## tetragonal Mg₂Sc₃Cu (P4/mmm, tetragonal)
MACE-MPA-0 (machine-learned potential) results
lowest zone-center optical phonon frequency (negative if imaginary): 79.17 cm-1

## rhombohedral tetraaluminium tricarbide (R3̄m, rhombohedral), (101̄0) in-plane biaxial strain of -1%
r²SCAN results
lowest zone-center optical phonon frequency (negative if imaginary): 178.9 cm-1
isotropic average of the lattice thermal conductivity tensor at 300 K: 31.06 W/m·K
lattice thermal conductivity perpendicular to the c axis at 300 K: 31.78 W/m·K
κph ∥ c at 300 K: 29.61 W/m·K
isotopically pure lattice thermal conductivity κ_pure at 300 K, averaged over x, y and z: 31.11 W/m·K

## trigonal ordered PtSe₁.₅Te₀.₅ (P3m1, trigonal), +2% uniaxial deformation along [11̄00], cell otherwise fixed
r²SCAN+D3(BJ) results
lowest zone-center optical phonon frequency (negative if imaginary): 30.24 cm-1

## NiCrF6 (R-3)
GGA-PBEsol results
remark: not the ground state
lowest zone-center optical phonon frequency (negative if imaginary): 134.0 cm-1

## BaCaZnBi2 (Cmc21)
GGA-PBEsol results
lowest zone-center optical phonon frequency (negative if imaginary): 39.90 cm-1

## GaB3As3Sb (P3m1)
optB88-vdW results
lowest zone-center optical phonon frequency (negative if imaginary): 56.77 cm-1

## tetragonal Rb₂KZrOF₅ (I4mm, tetragonal)
r²SCAN results
lowest zone-center optical phonon frequency (negative if imaginary): -70.66 cm-1
mean high-frequency relative permittivity: 2.164
n∞ (orientational average): 1.471
extraordinary minus ordinary refractive index: 0.047

## CuAu-type copper indium disulfide, (100) in-plane biaxial strain of +2%
r²SCAN results
remark: doubtful
lowest zone-center optical phonon frequency (negative if imaginary): 66.67 cm-1

## orthorhombic ordered Cd₀.₄Hg₀.₆S₀.₆Se₀.₄ (Imm2, orthorhombic), (001) in-plane biaxial strain of -2.4%
GGA-PBEsol results
lowest zone-center optical phonon frequency (negative if imaginary): 19.64 cm-1

## monoclinic In₄Al₂AsPSb₄ (C2, monoclinic), P = 3 GPa
r²SCAN results
lowest zone-center optical phonon frequency (negative if imaginary): 36.48 cm-1

## δ-Al3Ni2 (P-3m1)
EAM (force field) results
lowest zone-center optical phonon frequency (negative if imaginary): 179.1 cm-1

## monoclinic ordered Zn₀.₅Cd₀.₅P₂ (Pc, monoclinic), strained +1.5% in shear between [010] and [001]
r²SCAN results
lowest zone-center optical phonon frequency (negative if imaginary): 67.70 cm-1
mean high-frequency relative permittivity: 8.950
n∞ (orientational average): 2.992

## rhombohedral CdMg₂S₂Se (R3m, rhombohedral), P = 2 GPa
PET-OMat-S+D3(BJ) (machine-learned potential) results
lowest zone-center optical phonon frequency (negative if imaginary): 37.95 cm-1

## monoclinic K₂CdBr₂Cl₂ (C2/m, monoclinic)
HSE results
lowest zone-center optical phonon frequency (negative if imaginary): 46.09 cm-1

## AuIn2 (Fm-3m), +1.5% uniaxial strain along [110]
CHGNet 0.3.0 (machine-learned potential) results
lowest zone-center optical phonon frequency (negative if imaginary): 60.43 cm-1

## Pb3ZnSnTe5 (R3m)
GGA-PBEsol results
lowest zone-center optical phonon frequency (negative if imaginary): 27.27 cm-1

## orthorhombic ordered Ba₀.₇₅Sr₀.₂₅HfO₃ (Amm2, orthorhombic), +3.6% (001) biaxial strain, out-of-plane dimension fixed
GGA-PBEsol results
lowest zone-center optical phonon frequency (negative if imaginary): -44.30 cm-1
mean high-frequency relative permittivity: 4.674
n∞ (orientational average): 2.162

## trigonal ZrSn₂Se₄Te₂ (P3m1, trigonal), (0001) in-plane biaxial strain of +1.5%
r²SCAN+D3(BJ) results
lowest zone-center optical phonon frequency (negative if imaginary): 16.85 cm-1

## cubic ScZrRuCo (F4̄3m, cubic)
GGA-PBEsol results
lowest zone-center optical phonon frequency (negative if imaginary): 174.8 cm-1

## rhombohedral In₇N₂P₅ (R3m, rhombohedral)
SevenNet-l3i5 (machine-learned potential) results
lowest zone-center optical phonon frequency (negative if imaginary): 31.38 cm-1

## rhombohedral SbAsP₆ (R3, rhombohedral)
PET-OMAD-S (machine-learned potential) results
lowest zone-center optical phonon frequency (negative if imaginary): 65.75 cm-1

## Ba4N2BrI (R-3m)
PET-MAD-S 1.6 (machine-learned potential) results
lowest zone-center optical phonon frequency (negative if imaginary): 31.92 cm-1

## tetragonal Ni₃ZnAl₂ (P4/mmm, tetragonal)
MACE-MPA-0 (machine-learned potential) results
lowest zone-center optical phonon frequency (negative if imaginary): 124.3 cm-1

## rhombohedral ordered Mg₀.₅Zn₀.₅S (R3m, rhombohedral)
r²SCAN results
lowest zone-center optical phonon frequency (negative if imaginary): 78.38 cm-1
isotropic average of the lattice thermal conductivity tensor at 300 K: 16.39 W/m·K
lattice thermal conductivity perpendicular to the c axis at 300 K: 17.63 W/m·K
isotopically pure lattice thermal conductivity κ_pure at 300 K, averaged over x, y and z: 17.15 W/m·K